Formula	Symmetry	System	Method	Remark	Zr-rich equilibrium activation enthalpy of diffusion via V_Zr, with its most stable site as the zero of energy [eV]	Q (V_Zr mechanism, equilibrium, C-rich, from the most stable site) [eV]
ZrC	Fm-3m	dissolved Pt, rich limits set by the pure elements or spontaneous vacancies, ignoring other compounds	PBEsol on r2SCAN geometries	the same calculation in r2SCAN missed its lab check; this route is in doubt	12.09	9.52